Calculated properties

Task: estimate the r²SCAN+U result for Na4CuO3 [Immm].
Answer: shear modulus 26 GPa and E-modulus 67 GPa